Calculated properties

Q: What does WC give for HfTaNbIr (F-43m, cubic)?
A: The cell volume per atom is 17 Å^3/atom.

Q: What does DFT (r2SCAN) give for ZnAl2Se4 (I-42m, tetragonal)?
A: The D_calc is 4.306 g/cm3, the nearest-neighbor distance averaged over all atoms is 2.415 Å, the lattice parameter a is 5.448 Å, the unit cell dimension c is 11.31 Å and the minimum distance from Zn to any other atom is 2.457 Å.
Experimentally, ZnAl2Se4 (chalcopyrite type, I-4) has a density of 4.37 g/cm³.

Task: estimate the hybrid DFT (HSE06) result for ZnPt2In (Pmm2, orthorhombic).
Answer: calculated band-gap energy 0.0 eV

Task: estimate the DFT (r2SCAN) result for D019 Mn3Ge (+0.8% equibiaxial strain in (0001)).
Answer: electronic density of states near the Fermi level (within about 0.2 eV) 0.736 states/eV per atom, spin polarisation of the electronic states near the Fermi level -32.13 %, largest on-site spin moment 3.618 μB, total energy per atom referenced to zero strain 0.932 meV atom⁻¹ and avg. in-plane stress (+ = tension) 1.070 GPa
Measurements on unstrained Mn3Ge (hexagonal, P63/mmc) find an ordered moment of 2 μB (for Mn, neutron diffraction).

Q: What does DFT-PBEsol give for Zr3Co (Cmcm, orthorhombic) (shear strain of +2.25% between the [010] and [001] directions)?
A: The electronic density of states near the Fermi level (within about 0.2 eV) is 1.136 states/eV per atom, the total energy per atom referenced to zero strain is 1.283 meV atom⁻¹ and the tangential stress is 0.961 GPa.

Task: estimate the DFT (r2SCAN) result for MgTiRhGa (F-43m, cubic).
Answer: lattice parameter a 6.202 Å, D_calc 6.816 g/cm3 and nearest-neighbor distance averaged over all atoms 2.686 Å

Q: What does r2SCAN+SOC give for Fe2AlGe (P4/mmm, tetragonal)?
A: The electronic density of states near the Fermi level (within about 0.2 eV) is 0.704 states/eV per atom, the largest on-site spin moment is 0.166 μB and the maximum absolute m_orb over all atomic sites is 0.010 μB.

Task: estimate the DFT (r2SCAN) result for Pb5S4Te (R-3m, rhombohedral).
Answer: cell volume per atom 28 Å^3/atom

Q: What does DFT-PBEsol give for Ti4C2SiSn (P-6m2)?
A: The lowest zone-center optical phonon frequency (negative if imaginary) is 87.53 cm^-1, the basal-plane resistivity due to electron-phonon scattering at 300 K is 14.95 μΩ·cm, the 300 K lattice-scattering resistivity along c is 31.98 μΩ·cm, the total EPC strength λ is 0.304 and the average distance an electron travels between collisions at 300 K is 9.084 nm.

Task: estimate the rVV10 result for In4SeS3 (Cm, monoclinic).
Answer: Hill-averaged shear modulus GH 14.20 GPa, polycrystalline Young's modulus (Hill) 36.79 GPa and polycrystalline Poisson's ratio ν (Hill average) 0.295

Task: estimate the DFT (r2SCAN) result for CsLi2Cl2I (P21/m).
Answer: total (electronic + ionic) dielectric constant 6

Task: estimate the DFT (r2SCAN) result for BaSrTe2 (R3m).
Answer: hole conductivity effective mass (directional harmonic mean) 0.409 m_0 and total energy with respect to the P4/mmm structure 47.97 meV atom⁻¹

Q: What does rev-vdW-DF2 give for LaNiCuSi (P-6m2, hexagonal) (remark: doubtful: it includes the strain energy of another functional's geometry)?
A: The enthalpy of formation is -0.5 eV/atom.

Task: estimate the r2SCAN+D3(BJ)-ATM result for In5P2Sb3 (I-4m2, tetragonal).
Answer: enthalpy of formation -0.2 eV/atom

Task: estimate the TM result for LiZrSe2 (P-3m1, trigonal) (ε_[0001] = -0.75%, uniaxial).
Answer: electronic density of states near the Fermi level (within about 0.2 eV) 0.395 states/eV per atom, average Fermi velocity 5.293 10⁵ m/s, total energy per atom referenced to zero strain 0.353 meV atom⁻¹ and uniaxial stress (+ tensile, − compressive) -0.645 GPa

Q: What does DFT (r2SCAN) give for zinc blende GaN (-3% equibiaxial strain in (110))?
A: The total energy per atom referenced to zero strain is 28.49 meV atom⁻¹ and the avg. in-plane stress (+ = tension) is -13.38 GPa.

Q: What does mBEEF give for Be2Ge2P3Sb (C2, monoclinic)?
A: The cell volume per atom is 19 Å^3/atom.

Q: What does r2SCAN+D3(BJ) give for Ca2PbBr6 (C2/m, monoclinic) (remark: without LO-TO splitting)?
A: The highest-frequency Γ mode without LO–TO splitting is 231 cm^-1.

Q: What does PET-OMat-S+D3(BJ) (machine-learned potential) give for BI3 (P6_3/m, hexagonal) (at a pressure of 6 GPa) (remark: without LO-TO splitting)?
A: The highest-frequency Γ mode without LO–TO splitting is 705 cm^-1.

Q: What does hybrid DFT (HSE06) give for W2GaC (P6_3/mmc, hexagonal) (at a pressure of 3 GPa)?
A: The lowest zone-center optical phonon frequency (negative if imaginary) is 60.85 cm^-1.

Q: What does optB88-vdW give for TiSi (P4/mmm) (on the lattice of TiAl)?
A: The electronic density of states near the Fermi level (within about 0.2 eV) is 0.586 states/eV per atom.

Task: estimate the DFT-PBEsol result for stannite Cu2HgSiTe4 (I-42m).
Answer: enthalpy of formation -0.1 eV/atom

Q: What does DFT (r2SCAN) give for Co3Cd2B2 (Cmmm, orthorhombic)?
A: The enthalpy of formation is 0.0 eV/atom.

Q: What does optB86b-vdW give for CoPSe (Pmn2_1, orthorhombic)?
A: The electronic density of states near the Fermi level (within about 0.2 eV) is 0.103 states/eV per atom.